Pb5SnS3Se3 in P3m1 by PET-OMAD-S (machine-learned potential) → E_form -0.52 eV/atom